| Compound | Case | Functional | Remark | Result |
|---|---|---|---|---|
| orthorhombic Hf0.5Zr0.5O2 sandwiched between two TiN(111) electrodes | O vacancy (4.4 Å into the orthorhombic Hf0.5Zr0.5O2 from the electrode's outer plane that the polarization points towards; nearest its centre are Hf at 1.6 Å, Zr at 1.9 Å and Hf at 2.0 Å) in a stack | PBEsol on r²SCAN geometries | atoms' shifts narrowly missed their lab check; one small model of the interface; the stack's own moments are left out | initial-state contribution to the defect-induced Hf 4f binding-energy shift of an atom 1.6 Å from the defect's center -0.15 eV; initial-state contribution to the defect-induced Zr 3d binding-energy shift of an atom 1.9 Å from the defect's center -0.62 eV; initial-state contribution to the defect-induced Hf 4f binding-energy shift of an atom 2.0 Å from the defect's center -0.53 eV; initial-state contribution to the defect-induced O 1s binding-energy shift of an atom 2.2 Å from the defect's center 0.05 eV; initial-state contribution to the defect-induced O 1s binding-energy shift of an atom 2.4 Å from the defect's center 0.10 eV; initial-state contribution to the defect-induced Zr 3d binding-energy shift of an atom 2.8 Å from the defect's center 0.36 eV |
| amorphous HfO2/amorphous In3GaZn2O8 heterostructure | O vacancy with added 2 H (charge +4; 0.3 Å into the amorphous In3GaZn2O8 from the interface; nearest its centre are O at 1.1 Å, Zn at 1.3 Å and H at 2.4 Å) in a stack | PBEsol on HSE06 geometries | atoms' shifts narrowly missed their lab check; one small model of the interface; includes a wider rearrangement of the stack; the passivant doesn't stay bonded at the defect | initial-state contribution to the defect-induced Hf 4f binding-energy shift of an atom 3.2 Å from the defect's center 0.86 eV; initial-state contribution to the defect-induced O 1s binding-energy shift of an atom 3.4 Å from the defect's center 1.77 eV; initial-state contribution to the defect-induced Ga 2p binding-energy shift of an atom 3.7 Å from the defect's center 0.80 eV; initial-state contribution to the defect-induced O 1s binding-energy shift of an atom 3.7 Å from the defect's center 0.32 eV; initial-state contribution to the defect-induced O 1s binding-energy shift of an atom 3.8 Å from the defect's center 0.83 eV; initial-state contribution to the defect-induced In 3d binding-energy shift of an atom 4.0 Å from the defect's center 0.27 eV |